First-principles data

Within PET-OMat-S (machine-learned potential), a (100)-oriented MoTa5 surface (space group #12) (slab thickness = 4.9 Å) is found to have a specific surface energy of 2.6 J/m².
Within vdW-DF-cx, the (11-20) surface of lutetium oxyselenide (Lu2O2Se) (space group #194) (slab thickness = 5.6 Å) (remark: doubtful: it includes the strain energy of another functional's geometry) is found to have a specific surface energy of 1.4 J/m².
Within HSE12s, a (100)-oriented InAu8 surface (space group #12) (slab thickness = 12.9 Å) (remark: doubtful: it includes the strain energy of another functional's geometry) is found to have a specific surface energy of 0.9 J/m².
Within r2SCAN, the (001) surface of Pd2Cu2Sn (space group C2/m) (13.6 Å film) is found to have a specific surface energy of 1.6 J/m².